* MgO (Fm-3m), Sc on Mg's site next to a vacancy of Mg, charge 0, spin 1/2, about Cs symmetry, nucleus: Sc with 6 O at 2.03 to 2.18 Å, part of the defect, 4.59 Å from the atom with the most spin: HSE06 hybrid DFT (remark: transition-metal guests' couplings missed their lab check; HSE06, which gave the structure, may spread the hole too far) scandium-45 isotropic hyperfine constant -0.19 MHz, axial anisotropic part b of the scandium-45 hyperfine tensor (A∥ = a + 2b) 0.18 MHz
* α-GaN, Ca-Sc pair (Ca_Ga–Sc_Ga), charge 0, spin 1/2, about C1 symmetry, nucleus: Sc with 4 N at 2.01 to 2.08 Å, part of the defect, 4.9 Å from the atom with the most spin: DD-PBE0 on HSE06 geometries (remark: transition-metal guests' couplings missed their lab check) scandium-45 isotropic hyperfine constant -0.10 MHz, axial anisotropic part b of the scandium-45 hyperfine tensor (A∥ = a + 2b) 0.12 MHz
* HfO₂ (Pca2₁, No. 29), Sc-vacancy pair (Sc_Hf–V_O), charge +2, spin 1/2, on the O site with 3 Hf at a mean 2.10 Å, about C1 symmetry, nucleus: Sc with 6 O at 2.05 to 2.26 Å, part of the defect, 2.26 Å from the atom with the most spin: DD-PBE0 on HSE06 geometries (remark: transition-metal guests' couplings missed their lab check; the electron may be partly the host's own) scandium-45 isotropic hyperfine constant -8.40 MHz, axial anisotropic part b of the scandium-45 hyperfine tensor (A∥ = a + 2b) 0.97 MHz